First-principles data

Sc2Cr3S12 in C2/m by DFT-r2SCAN -> atomic volume 20 Å3/atom
hafnium manganese antimonide Hf10MnSb5 in I422, no. 97 by DFT-r2SCAN -> atomic volume 21 Å3/atom
AsTeSe2 in P1, no. 1 by r²SCAN+rVV10 -> atomic volume 33 Å3/atom
potassium strontium arsenide KSrAs in P4/nmm, no. 129 by DFT-r2SCAN -> atomic volume 38 Å3/atom